Calculated properties

PET-OMat-S (machine-learned potential) run on tetragonal CaHfNbIr2 (space group No. 119) finished: bulk modulus B_0 = 131 GPa
r²SCAN run on monoclinic Ac4N2Te3 (space group No. 12) finished: bulk modulus B_0 = 40 GPa
PET-OMat-S (machine-learned potential) run on trigonal BeCd2Se3 (space group No. 156) finished: bulk modulus B_0 = 50 GPa
PET-MAD-S 1.6 (machine-learned potential) run on rhombohedral K4ZnSb2 (space group No. 166) finished: bulk modulus B_0 = 13 GPa
GGA-PBEsol run on tetragonal PbZnHg2S4 (space group No. 121) finished: bulk modulus B_0 = 56 GPa
MACE-MPA-0+D3(BJ) (machine-learned potential) run on KNaTa2O6 (space group Fm-3m) finished: bulk modulus B_0 = 187 GPa
SevenNet-0 (machine-learned potential) run on tetragonal Hf5Pd3 (space group No. 123) finished: bulk modulus B_0 = 151 GPa
PET-OMAD-S (machine-learned potential) run on monoclinic In3P2Sb (space group No. 8) finished: bulk modulus B_0 = 54 GPa